Computed values

[r²SCAN+rVV10//rev-vdW-DF2] CH₂CHCHCO on Ir(211) (remark: the same calculation in rev-vdW-DF2 missed its lab check): adsorption energy (negative if bound) = -3.93 eV, formation energy (against CH4(g), H2O(g) and H2(g)) = 3.25 eV
[rev-vdW-DF2//r²SCAN+rVV10] TiCl₄(ads) on bare monoclinic-phase HfO₂(001), associative (non-dissociative) adsorption at 0.95 nm⁻² (remark: not checked against measurements; the surface is metastable, as it has a lower form; at best metastable, as a reacted form is lower in r2SCAN+rVV10): adsorption energy (negative if bound) = -2.40 eV
[RPBE-D3//r²SCAN+rVV10] AlCl3 adsorbed on α-quartz SiO2(0001) with 9.7 geminal silanols per nm², coverage 0.70 per nm², intact (remark: the same calculation in r2SCAN+rVV10 missed its lab check; counts from the monomer, though the vapour can be largely dimers): adsorption energy (negative if bound) = -1.34 eV
[r²SCAN+rVV10] H₂O on OH/H-terminated GaN(101̄0), one OH per top Ga and one H per top N, associative (non-dissociative) adsorption at 1.01 nm⁻² (remark: not checked against measurements): adsorption energy (negative if bound) = -0.68 eV
[rev-vdW-DF2] CoCp(CO)2 adsorbed on bare Mo(110), associative (non-dissociative) adsorption at 0.89 nm⁻² (remark: the same calculation in r2SCAN+rVV10 missed its lab check): adsorption energy (negative if bound) = -4.12 eV
[optB88-vdW//rev-vdW-DF2] WOBr₂ on W(110) (remark: the same calculation in rev-vdW-DF2 missed its lab check; some starts fell apart, so it may be short-lived): adsorption energy (negative if bound) = -5.24 eV, formation energy (against W(s), HBr(g), H2O(g) and H2(g)) = -4.12 eV
[RPA@PBEsol//r²SCAN+rVV10] acetic acid adsorbed on bare anatase TiO2(101), associative (non-dissociative) adsorption at 0.86 nm⁻²: adsorption energy (negative if bound) = -1.08 eV
[r²SCAN+rVV10] RuCpEt(CO)2 adsorbed on β-Si3N4(0001) with 6.0 F and 6.0 NH per nm², associative (non-dissociative) adsorption at 0.67 nm⁻² (remark: not checked against measurements): adsorption energy (negative if bound) = -0.71 eV